Calculated properties

the (001) MgScPt surface (Pnma) (8.3 Å slab) was studied in r2SCAN meta-GGA, where its D(E) averaged from about 0.2 eV below to about 0.2 eV above E_F equals 0.621 states/eV per atom.
HfCrS2Te2 (P2/m) was studied in rev-vdW-DF2 (remark: doubtful: the k-mesh, or the interpolation on it, may be too coarse), where its D(E) averaged from about 0.2 eV below to about 0.2 eV above E_F equals 0.444 states/eV per atom and its near-E_F spin polarization equals 53.13 %.
Within DFT (PBEsol), the (001) surface of VCr3 (Cmcm) (8.1 Å film) is found to have a D(E) averaged from about 0.2 eV below to about 0.2 eV above E_F of 0.954 states/eV per atom.
La2RuSi (R3m) was studied in optB88-vdW, where its D(E) averaged from about 0.2 eV below to about 0.2 eV above E_F equals 0.930 states/eV per atom and its mean Fermi speed equals 2.350 10⁵ m/s.